r2SCAN meta-GGA run on Pr₂Tc (space group Pnma, #62), spin-unpolarized finished: density = 7.87 g/cm3, DOS at E_F = 0.701 per eV per atom